DFT results

Task: estimate the WC result for ZrTiV2Si8 (C222) (remark: doubtful: it includes the strain energy of another functional's geometry).
Answer: ΔH_mix relative to TiVSi4 (F222) and ZrVSi4 (F222) 3.551 meV per atom